BaCaRuBO₆ (#216) by DFT-HSE06 (remark: not the ground state) -> magnetic moment per atom 0.30 μB/atom
HfAlGe (#63), -0.75% biaxial strain parallel to (001) by DFT-PBEsol -> DOS within ~0.2 eV of EF 0.438 states/eV per atom, ΔE vs. the undeformed cell 1.115 meV atom⁻¹, average of the two in-plane principal stresses (tension taken as positive) -1.156 GPa